Computed values

Within r²SCAN, a Zn atom (bonded to 5 O; 3.87 Å from the defect) at an O vacancy holding one H (charge +1; as H on metal; the missing O was bonded to 2 In and 1 Ga; nearest metals Ga at 1.9 Å, In at 2.1 Å, In at 2.5 Å, Ga at 3.5 Å and In at 3.5 Å) in InGaZnO4 (amorphous, quench rate = 270 K/ps) (remark: not checked against measurements; a learned potential made the glass; without the cell's charged background, about 0.2 eV higher per unit of positive charge; with the core hole its sign may differ) is found to have a Zn 1s binding energy shift in the initial-state approximation, relative to the Zn mean in the pristine film of 0.29 eV and a defect-induced initial-state shift in the Zn 1s binding energy of the same atom of 0.03 eV.